Simulation summary

## Lu2HfIr3Co3In3 in Imm2
rev-vdW-DF2 results
remark: not the ground state; doubtful: it includes the strain energy of another functional's geometry
energy of mixing from LuIrCoIn and HfIrCoIn in the F-43m structure: -9.852 meV/atom